Crystal & Case & Functional & Remark & Result \\
\hline
adsorbed HCN on CoAl(110) (mixed Al/Co termination, AlCl precoverage 3.3 nm⁻²) & lateral cell area: 0.91 nm² & r²SCAN+rVV10//rev-vdW-DF2 & the same calculation in rev-vdW-DF2 missed its lab check on clean surfaces; the slab's lower magnetic state isn't used & energy of adsorption (negative = exothermic) -2.99 eV; change in adsorbate binding energy from the clean surface (positive = weakened, negative = strengthened) -0.33 eV \\
Mo(C$_{6}$H$_{6}$)$_{2}$ adsorbed on CO-precovered Mo(110) with 9.1 CO per nm² & lateral cell area: 1.75 nm² & RPBE//rev-vdW-DF2 & the same calculation in rev-vdW-DF2 missed its lab check on clean surfaces; the program warned about an electronic state & energy of adsorption (negative = exothermic) 0.72 eV; change in adsorbate binding energy from the clean surface (positive = weakened, negative = strengthened) 0.87 eV \\
Rh(100) with adsorbed cyclo-CH$_{2}$CH$_{2}$CH$_{2}$CH$_{2}$CH$_{2}$ & - & rev-vdW-DF2 & this method missed its lab check & energy of adsorption (negative = exothermic) -0.66 eV; energy of formation from CH$_{4}$(g) and H$_{2}$(g) 2.79 eV \\
PH$_{3}$ adsorbed on bare rutile-phase GeO$_{2}$(110) & adsorbed without dissociation, 0.93/nm² & ωB97M-V//r²SCAN+rVV10 & not checked against measurements; depends on the slab's thickness & adsorption energy, defined as E(adsorbate/surface) − E(surface) − E(free adsorbate) -1.16 eV \\
atomic N adsorbed on bare monoclinic WO3(001) & coverage 0.92 per nm² & HSE06-D3//r²SCAN+rVV10 & not checked against measurements; at best metastable, as a reacted form is lower in r2SCAN+rVV10 & adsorption energy, defined as E(adsorbate/surface) − E(surface) − E(free adsorbate) -1.70 eV; adsorption energy with respect to 1/2 N$_{2}$(g) 3.21 eV \\
MeOH adsorbed on α-cristobalite SiO2(101) with 4.9 Cl per nm² & adsorbed without dissociation, 0.61/nm² & r²SCAN+rVV10 & not checked against measurements & adsorption energy, defined as E(adsorbate/surface) − E(surface) − E(free adsorbate) -0.40 eV \\
adsorbed CH$_{3}$ on Ru(10-15) bearing 0.6 preadsorbed 4-isopropyltoluene (p-cymene) molecules per nm² & 1.69 nm² cell, cymene: p-cymene & RPBE//rev-vdW-DF2 & the same calculation in rev-vdW-DF2 missed its lab check on clean surfaces; the search may have missed a lower arrangement of the layer & energy of adsorption (negative = exothermic) -2.00 eV \\
acetylacetone (enol) adsorbed on hydroxylated monoclinic ZrO2(-111), with 2.3 terminal OH, 2.3 bridging OH and 2.3 H2O per nm² & coverage 0.75 per nm², intact & RPBE-D3//r²SCAN+rVV10 & not checked against measurements; at best metastable, as a reacted form is lower in r2SCAN+rVV10 & adsorption energy, defined as E(adsorbate/surface) − E(surface) − E(free adsorbate) -0.92 eV \\